Ac3InO (Pm-3m); revTPSS; mean atomic volume 29.0 A^3/atom
CuPSe (Pnma); HSEsol; magnetic moment per atom 0.00 μB per atom
Ba2CaAs2 (P21/c); r²SCAN+rVV10; mean atomic volume 35.2 A^3/atom
SnCo₂Pa (Fm3̄m); r²SCAN; ΔHf -0.22 eV per atom